First-principles data

At the AM05 level, InPd5Zr4 (P4/mmm, no. 123) shows a N(E) within ~0.2 eV of E_F of 1.007 states/eV per atom. At the HSE06 hybrid DFT level, Al2InC (R-3m, no. 166) shows a N(E) within ~0.2 eV of E_F of 0.108 states/eV per atom. According to LDA+SOC, L12 Pd3Y has a N(E) within ~0.2 eV of E_F of 0.552 states/eV per atom and an average Fermi velocity of 4.128 10⁵ m/s. According to rMS-RPBEl, Zn3NiGd2 (Pmm2, no. 25) has a N(E) within ~0.2 eV of E_F of 0.714 states/eV per atom, a spin polarisation near the Fermi level of 12.31 % and a largest local magnetic moment (spin contribution) of 6.972 μ_B. At the GGA-PBEsol level, Ni3Pt3Ge4 (Cm, no. 8) (at 2.5 gigapascals) shows a N(E) within ~0.2 eV of E_F of 0.418 states/eV per atom. At the r2SCAN+SOC level, AlIr2Ti (Fm-3m, no. 225) shows a N(E) within ~0.2 eV of E_F of 1.052 states/eV per atom. According to revTPSS, YPd5Se (P4/mmm) has a N(E) within ~0.2 eV of E_F of 0.451 states/eV per atom. At the GGA-PBEsol level, Fe2Pt3Ni2 (Cm) shows a N(E) within ~0.2 eV of E_F of 1.064 states/eV per atom, a spin polarisation near the Fermi level of -44.69 % and a largest local magnetic moment (spin contribution) of 2.869 μ_B. According to TASK, NbSnVS6 (R3, no. 146) has a N(E) within ~0.2 eV of E_F of 0.531 states/eV per atom, a spin polarisation near the Fermi level of 50.41 % and a largest local magnetic moment (spin contribution) of 1.684 μ_B. According to mBEEF, ordered Sn0.5Ge0.5InP2 (Fmm2, no. 42) has a N(E) within ~0.2 eV of E_F of 0.094 states/eV per atom. According to GGA-PBEsol, Ga2CuAuLa (P4/nmm, no. 129) (+1% (001) biaxial strain, out-of-plane dimension fixed) has a N(E) within ~0.2 eV of E_F of 0.595 states/eV per atom and an average in-plane stress (tensile positive) of 2.036 GPa. According to vdW-DF-cx, AlZnY (P63/mmc, no. 194) (-3.6% (0001) biaxial strain, out-of-plane dimension fixed) (remark: doubtful: the average over energy may be far from the value at the Fermi level itself, and can even change the other way) has a N(E) within ~0.2 eV of E_F of 0.565 states/eV per atom. According to GGA-PBEsol, HgSiSe (P3m1, no. 156) (at 3 gigapascals) has a N(E) within ~0.2 eV of E_F of 0.304 states/eV per atom and an average Fermi velocity of 8.709 10⁵ m/s. At the r2SCAN-L level, Ga4SSe5 (C2/m) shows a N(E) within ~0.2 eV of E_F of 0.122 states/eV per atom. According to r2SCAN meta-GGA, AlCoGe (P4/nmm, no. 129) has a N(E) within ~0.2 eV of E_F of 0.321 states/eV per atom, a spin polarisation near the Fermi level of 19.12 % and a largest local magnetic moment (spin contribution) of 0.660 μ_B. At the optB88-vdW level, PdSe (R-3m) shows a N(E) within ~0.2 eV of E_F of 0.621 states/eV per atom and an average Fermi velocity of 5.891 10⁵ m/s. At the DFT-LDA level, 1T-niobium diselenide shows a N(E) within ~0.2 eV of E_F of 0.612 states/eV per atom, an average Fermi velocity of 4.518 10⁵ m/s, a shear modulus (VRH average) of 38.00 GPa, a VRH-averaged elastic modulus E of 92.58 GPa, an elastic stiffness coefficient c11 of 156.6 GPa and an elastic stiffness coefficient c12 of 32.71 GPa. According to HSE06 hybrid DFT, trimanganese silicide (P63/mmc, no. 194) (keeping the Mn3Ge lattice) has a N(E) within ~0.2 eV of E_F of 0.354 states/eV per atom, a spin polarisation near the Fermi level of -2.25 % and a largest local magnetic moment (spin contribution) of 3.417 μ_B. As measured, unstrained Mn3Si (DO3, Fm-3m) has an ordered moment of 1.72 μB (for Mn, B site). According to DFT-LDA, Sn2IrCa (Cmcm, no. 63) (+1.5% shear deformation between [010] and [001]) has a N(E) within ~0.2 eV of E_F of 0.392 states/eV per atom. According to r2SCAN meta-GGA, AlNi2Ti (P4/mmm, no. 123) has a N(E) within ~0.2 eV of E_F of 0.771 states/eV per atom and an average Fermi velocity of 3.547 10⁵ m/s. At the r2SCAN meta-GGA level, Rh2CoNiAl4 (P4/mmm) shows a N(E) within ~0.2 eV of E_F of 0.392 states/eV per atom. According to LDA (VWN), MgAg5 (P-62m) has a N(E) within ~0.2 eV of E_F of 0.283 states/eV per atom. According to GGA-PBEsol, PtNiCu2Al6 (P3m1) (+0.5% biaxial strain in the (0001) plane) has a N(E) within ~0.2 eV of E_F of 0.195 states/eV per atom, a total energy per atom referenced to zero strain of 0.601 meV atom⁻¹ and an average in-plane stress (tensile positive) of 1.377 GPa. According to GGA-PBEsol, Nb2MoPt (P4/mmm) has a N(E) within ~0.2 eV of E_F of 0.891 states/eV per atom and an average Fermi velocity of 3.971 10⁵ m/s. At the r2SCAN meta-GGA level, ordered Al0.5Ga0.5Te (P4/nmm, no. 129) (-1.5% (001) biaxial strain, out-of-plane dimension fixed) (remark: doubtful: the k-mesh, or the interpolation on it, may be too coarse) shows a N(E) within ~0.2 eV of E_F of 0.412 states/eV per atom. According to HSE06 hybrid DFT, Sr2ZnGeN (P21/m) has a N(E) within ~0.2 eV of E_F of 0.400 states/eV per atom, a shear modulus (VRH average) of 30.01 GPa, a VRH-averaged elastic modulus E of 74.78 GPa, a Poisson's ratio (Voigt–Reuss–Hill average) of 0.246, an aggregate compressional wave velocity V_P of 4.389 km/s and a v_t (polycrystal) of 2.547 km/s. According to r2SCAN meta-GGA, V2Pd3Au3 (Fmmm) (remark: doubtful) has a N(E) within ~0.2 eV of E_F of 0.537 states/eV per atom. According to r2SCAN meta-GGA, WCo2Pt (P4/mmm) (remark: doubtful: the average over energy may be far from the value at the Fermi level itself, and can even change the other way) has a N(E) within ~0.2 eV of E_F of 0.808 states/eV per atom. According to optB88-vdW, Ti2Se3Te (R3m) has a N(E) within ~0.2 eV of E_F of 0.630 states/eV per atom. According to GGA-PBEsol, Fe2LaBaO6 (P4/mmm, no. 123) has a N(E) within ~0.2 eV of E_F of 0.352 states/eV per atom, a spin polarisation near the Fermi level of -45.15 % and a largest local magnetic moment (spin contribution) of 2.827 μ_B. At the BEEF-vdW level, Au8Ni (I4/mmm, no. 139) (uniaxial [100] strain of +2%) shows a N(E) within ~0.2 eV of E_F of 0.380 states/eV per atom. According to GGA-PBEsol, Ru3YB2 (P6/mmm, no. 191) has a N(E) within ~0.2 eV of E_F of 0.631 states/eV per atom.